formula  case  functional  remark  result
vacant In site near the interface of Al2O3 with In-terminated InP(001)  6.5 Å from interface 1 toward the InP bulk, top cation-terminated (001) InP/Al2O3 boundary, bonds to 4 P  DFT-r2SCAN  one site in one model; one charge is only metastable; the defect moves or rebonds away from this site; the same calculation in HSE06 missed its lab check  thermodynamic charge transition level ε(0/-1) referenced to the InP valence band maximum 1.09 eV
vacancy on the P site near the interface of HfO2 and In-terminated InP (001)  8.0 Å from interface 1 toward the InP bulk, top cation-terminated (001) InP/HfO2 boundary, bonds to 4 In  DFT-r2SCAN  one site in one model; one charge is only metastable; not converged with the cell's size; the same calculation in HSE06 missed its lab check  thermodynamic charge transition level ε(+3/+1) referenced to the InP valence band maximum -0.07 eV; thermodynamic charge transition level ε(+2/+1) referenced to the InP valence band maximum -0.27 eV